diamond cubic Si (Fd-3m, #227), O–F complex (O_i–F_i), charge +1, C1 but nearly Cs symmetry, local vibrational mode: the 2nd highest of 3 by HSE06 at r2SCAN's lattice => harmonic wavenumber (64-site cell, one k-point) 723 cm-1
amorphous SiO2 with 4.1 OH per nm², band of the bend of CH bonded to two C (the 6th highest in wavenumber of 6 such; one mode per cell) at the reacting site after the step O-H* + SiPh(OMe)3 → O-SiPh(OMe)2* + MeOH, 1.5 nm² cell by DFT-PBEsol (remark: such values missed their lab check in r2SCAN+rVV10; one small patch, and a learned potential made the glass; the product may have lower forms) => harmonic wavenumber 841 cm-1